{"formula": "amorphous Si4O5N2", "case": "one NH3 molecule, at one cell's bottleneck, in a ring of 8 Si, 4 N and 4 O atoms, centred 1.95 Å from the nearest atom of the undisturbed glass, closest contact H to O 2.32 Å", "xc": "r²SCAN on r²SCAN+rVV10 geometries", "remark": "not checked against measurements; a learned potential made the glass", "barrier to permeation (highest point of the easiest path through the glass, relative to the free gas) [eV]": 0.87, "barrier to diffusion (highest point of the easiest path through the glass, relative to the lowest site) [eV]": 2.61}
{"formula": "the gas-phase dissociative electron attachment e⁻ + GaMe2(PH3) → GaMe(PH3) + CH3⁻", "xc": "PBE0-D3(BJ)//ωB97X-D3(BJ)", "remark": "not checked against measurements", "thermochemical threshold energy at 0 K [eV]": 1.73}